Crystal  Symmetry  System  Functional  Remark  VBM depth below vacuum [eV]  expt.
ZnO  F-43m  (110) surface, 6.4 Å film  r²SCAN  -  6.10  ZnO (P63mc): ionisation energy 7.82 eV (photothreshold)
wurtzite CdTe(10$\bar{1}$0) surface  P6$_3$mc  4.0 Å thick  GGA-PBE  -  5.37  CdTe (phase not stated): ionisation energy 5.78 eV (p-type, quoted as hole affinity)
HfO2  Pca21  (100) surface, 7.8 Å film  GGA-PBEsol  -  3.91  -
orthorhombic Ga$_2$InP$_3$(010) surface  Imm2  11.8 Å thick  HSE06@PBE  -  5.71  -
rhombohedral BiSbBr$_6$  R3  two-dimensional (2D) nanosheet, number of layers: 2  PBE0@PBE  -  7.60  -
rhombohedral MgGaInO$_4$(11$\bar{2}$0) surface  R3m  5.0 Å thick  GGA-PBEsol  -  5.82  -
cubic CdF$_2$(110) surface  -  5.6 Å thick  optB86b-vdW  -  7.20  CdF2 (Fm-3m): ionisation energy 11.7 eV (photoemission threshold, UPS)
orthorhombic MoWSe$_2$Te$_2$  Pmn2$_1$  two-dimensional (2D) nanosheet, 1-layer  GGA-PBEsol  doubtful  4.60  -
CsCl  -  (110)-oriented slab, ~8 Å thick, outermost Cs replaced by Rb  GGA-PBE  -  5.60  -
orthorhombic TiHfO$_4$(100) surface  Pmn2$_1$  7.8 Å thick  vdW-DF-cx  -  7.45  -
InGaAs2  P3m1  (11-20) surface, 6.3 Å film  r2SCAN+D4  -  5.46  -
rock-salt PbSe(110) surface  -  19.8 Å thick  GGA-PBE  -  4.47  -
Al3P2As  Pmn21  (100) surface, 9.9 Å film  RPBE  -  5.53  -
tetragonal GaPO$_4$(100) surface  I$\bar{4}$  9.9 Å thick  PBE0@PBE  -  10.27  -
monoclinic AlGaInAs$_3$(010) surface  Cm  4.1 Å thick  HSE06@PBE  -  5.70  -
orthorhombic Ga$_3$PAs$_2$(010) surface  Imm2  18.0 Å thick  r²SCAN  -  5.28  -